Computed values

When the elementary step RuCl2(CO)3* → RuCl(CO)3* + Cl* on Si-covered Ru(0001) with 11.8 preadsorbed Si atoms per nm² (surface cell area 1.02 nm²) is calculated with rev-vdW-DF2 (remark: the layer has a lower arrangement that the search missed; an earlier saddle may be higher), the Ru-Cl separation at the saddle point for the dissociating bond is 3.55 angstrom, the ν‡ (magnitude of the imaginary frequency, fixed slab) is 103 1/cm, the net Bader charge of the adsorbate at the transition state is -1.53 e and the ΔE_ZPE‡ for the forward reaction is -0.01 eV.